Calculated properties

| formula | space group | case | theory | remark | lattice thermal conductivity (LTC) with 1 × 10^17 defects/cm^3 at room temperature [W/(m·K)] | lattice thermal conductivity κL (300 K, 1e18 defects/cm³) [W/(m·K)] | kL (300 K, defect conc. 1e19 cm⁻³) [W/(m·K)] | κL at room temperature with 1 × 10²⁰ defects/cm³ [W/(m·K)] | κL at room temperature with 1 × 10²¹ defects/cm³ [W/(m·K)] |
|---|---|---|---|---|---|---|---|---|---|
| 4H-SiC | P63mc | S on C's site, 4H polytype, hexagonal (h) C site, neutral, averaged over directions | PBEsol (partly with r2SCAN force constants) + T-matrix and Boltzmann transport | the same calculation in r2SCAN missed its lab check; from a small supercell, whose images affect the defect strongly | 425 | 417 | 363 | 218 | 98.7 |